Computed values

Formula & Symmetry & Functional & Incompressibility [GPa] \\
\hline
monoclinic Al$_2$Ca$_3$P$_4$ & C2/c & r²SCAN & 62 \\